Within r²SCAN, Nb4Ru4Ir (I4/mmm) is found to have a lightness in the CIE L*a*b* color space of 82, a CIELAB a* of 0.00, a b* value of -1 and a CIELAB chroma of 1.
ScNiGaN (P4/nmm, No. 129) was studied in r²SCAN, where its lightness in the CIE L*a*b* color space equals 71, its CIELAB a* equals 1, its b* value equals 5 and its CIELAB chroma equals 5.
CuIn2Se3S (P1) was studied in r2SCAN+rVV10, where its lightness in the CIE L*a*b* color space equals 51, its CIELAB a* equals -1, its b* value equals -15 and its CIELAB chroma equals 15.
Within r²SCAN, La4Pd12Al (Im-3m, No. 229) is found to have a lightness in the CIE L*a*b* color space of 75, a CIELAB a* of -3, a b* value of 0.00 and a CIELAB chroma of 3.
ordered LaIn0.5Al0.5 (Imm2, No. 44) was studied in r²SCAN, where its lightness in the CIE L*a*b* color space equals 83, its CIELAB a* equals 0.00, its b* value equals 1 and its CIELAB chroma equals 1.
HfCo3B (Pm-3m) was studied in r²SCAN, where its lightness in the CIE L*a*b* color space equals 77, its CIELAB a* equals -2, its b* value equals 1 and its CIELAB chroma equals 2.
Within r²SCAN, YMg9Pd3 (C2/m) is found to have a lightness in the CIE L*a*b* color space of 86, a CIELAB a* of -1, a b* value of 13 and a CIELAB chroma of 13.
Pa2MoSi2 (P4/mbm, No. 127) was studied in r²SCAN, where its lightness in the CIE L*a*b* color space equals 79, its CIELAB a* equals 1, its b* value equals 1 and its CIELAB chroma equals 1.
Sc2CrAlC (P4/mmm, No. 123) was studied in r²SCAN, where its lightness in the CIE L*a*b* color space equals 73, its CIELAB a* equals 5, its b* value equals 1 and its CIELAB chroma equals 5.
Sr2Cu3Ga2 (C2/m, No. 12) was studied in r²SCAN, where its lightness in the CIE L*a*b* color space equals 79, its CIELAB a* equals -1, its b* value equals 6 and its CIELAB chroma equals 6.
LaIn8 (I4/mmm) was studied in r²SCAN, where its lightness in the CIE L*a*b* color space equals 93, its CIELAB a* equals -1, its b* value equals 1 and its CIELAB chroma equals 1.
HfSnSe4 (C2/m, No. 12) was studied in r2SCAN+rVV10, where its lightness in the CIE L*a*b* color space equals 63, its CIELAB a* equals -1, its b* value equals 7 and its CIELAB chroma equals 7.
Sr2Ag (I4/mcm, No. 140) was studied in r²SCAN, where its lightness in the CIE L*a*b* color space equals 82, its CIELAB a* equals 7, its b* value equals -1 and its CIELAB chroma equals 7.
Within r²SCAN, SrPtAgAl5 (Imm2, No. 44) is found to have a lightness in the CIE L*a*b* color space of 80, a CIELAB a* of -1, a b* value of -4 and a CIELAB chroma of 4.
HfRh6In5 (Cmmm, No. 65) was studied in r²SCAN, where its lightness in the CIE L*a*b* color space equals 75, its CIELAB a* equals -1, its b* value equals -1 and its CIELAB chroma equals 1.
Within r²SCAN, Zr2TaAu (Pmmm, No. 47) is found to have a lightness in the CIE L*a*b* color space of 81, a CIELAB a* of 0.00, a b* value of 6 and a CIELAB chroma of 6.
Ti4VIr3 (Pmmm) was studied in r²SCAN, where its lightness in the CIE L*a*b* color space equals 81, its CIELAB a* equals -1, its b* value equals 7 and its CIELAB chroma equals 7.
Mg2NiSi (P63/mmc) was studied in r²SCAN, where its lightness in the CIE L*a*b* color space equals 75, its CIELAB a* equals 0.00, its b* value equals 0.00 and its CIELAB chroma equals 0.00.
Within r2SCAN+rVV10, Hf2Te3 (C2/m, No. 12) is found to have a lightness in the CIE L*a*b* color space of 68, a CIELAB a* of 1, a b* value of 3 and a CIELAB chroma of 3.
YAgGa (P-62m) was studied in r²SCAN, where its lightness in the CIE L*a*b* color space equals 75, its CIELAB a* equals 1, its b* value equals -2 and its CIELAB chroma equals 2.
Within r²SCAN, Li3YBi2 (P-3m1, No. 164) is found to have a lightness in the CIE L*a*b* color space of 71, a CIELAB a* of 5, a b* value of -1 and a CIELAB chroma of 5.
Within r²SCAN, Pd6GeAs2 (P-62m, No. 189) is found to have a lightness in the CIE L*a*b* color space of 81, a CIELAB a* of 1, a b* value of 5 and a CIELAB chroma of 5.
TaCrPt6 (P4/mmm, No. 123) was studied in r²SCAN, where its lightness in the CIE L*a*b* color space equals 80, its CIELAB a* equals 3, its b* value equals -2 and its CIELAB chroma equals 3.
CaIr6Si4 (P-6m2) was studied in r²SCAN, where its lightness in the CIE L*a*b* color space equals 76, its CIELAB a* equals 1, its b* value equals 4 and its CIELAB chroma equals 4.
Within r²SCAN, Li2Ba3PaO6 (P-3m1) is found to have a lightness in the CIE L*a*b* color space of 37, a CIELAB a* of -1, a b* value of -6 and a CIELAB chroma of 6.
Within r²SCAN, Ti8CN4 (P-4m2, No. 115) is found to have a lightness in the CIE L*a*b* color space of 77, a CIELAB a* of 2, a b* value of 1 and a CIELAB chroma of 2.
FeCo2Pt (I4/mmm, No. 139) was studied in r²SCAN, where its lightness in the CIE L*a*b* color space equals 84, its CIELAB a* equals 1, its b* value equals 3 and its CIELAB chroma equals 3.
Within r²SCAN, AuCu3-type NpGa3 is found to have a lightness in the CIE L*a*b* color space of 85, a CIELAB a* of -2, a b* value of 3 and a CIELAB chroma of 4.
MnNi3 (C2/m, No. 12) was studied in r²SCAN, where its lightness in the CIE L*a*b* color space equals 81, its CIELAB a* equals 0.00, its b* value equals 4 and its CIELAB chroma equals 4.
Within r²SCAN, YScNi2Si4 (Amm2, No. 38) is found to have a lightness in the CIE L*a*b* color space of 76, a CIELAB a* of -2, a b* value of 2 and a CIELAB chroma of 2.
Within r²SCAN, half-Heusler MgPtSb is found to have a lightness in the CIE L*a*b* color space of 55, a CIELAB a* of 36, a b* value of -4 and a CIELAB chroma of 36.
Within r²SCAN, kagome FeSn (P6/mmm) is found to have a lightness in the CIE L*a*b* color space of 78, a CIELAB a* of 0.00, a b* value of 5 and a CIELAB chroma of 5.